First-principles data

β-silicon carbide, chromium at the silicon position (Cr(Si)), 3C polytype, charge 0, spin 1, about Td symmetry, nucleus: Si with 4 C at 1.89 Å, 5.34 Å from the atom with the most spin, mean of 12 alike by hybrid DFT (HSE06) -> N↑ − N↓ in the atom's Voronoi cell 0.000 electrons
monoclinic hafnia (space group P2_1/c), aluminum–copper complex (Al(Hf)–Cu(i)), charge -1, spin 1/2, about C1 symmetry, nucleus: Hf with 7 O at 2.08 to 2.28 Å and 1 Cu at 2.60 Å, 2.6 Å from the atom with the most spin by DD-PBE0 on HSE06 geometries (remark: this charge is never the stable one) -> N↑ − N↓ in the atom's Voronoi cell 0.155 electrons